Simulation summary

HSE06 ΔSCF on r2SCAN+rVV10 geometries gives a surface Si atom (bonded to 3 Si, and to Si of the adsorbate; 0.3 Å below the adsorbate-free surface's top heavy atom; one of 2 alike) beside intact adsorbed SiF2 on bare Si(100), with buckled dimers (p(2×2)) (coverage 0.85 per nm²) (remark: its lab check passed, but had no case like this) a Si 2p3/2 BE (vs. E_vac of the adsorbate-free surface, one-point calibration to experiment) of 104.16 eV and a XPS chemical shift of Si 2p3/2 from the substrate component of -0.13 eV.
PBEsol ΔSCF on r2SCAN+rVV10 geometries gives a surface Si atom (bonded to O and 2 C, and to Cl of the adsorbate; 1.3 Å below the adsorbate-free surface's top heavy atom) beside reacted Cl2 (split into CH3Cl (with CH3 from the slab, with no bond to the surface) and Cl (on Si)) on α-cristobalite SiO2(101) with OSiMe3 and OH coverages of 2.4 and 2.4 nm⁻² (coverage 0.61 per nm²) (remark: its lab check passed, but had no case like this; one of several forms of this termination; other products may be lower) a Si 2p3/2 BE (vs. E_vac of the adsorbate-free surface, one-point calibration to experiment) of 106.47 eV and a XPS chemical shift of Si 2p3/2 from the substrate component of -1.11 eV.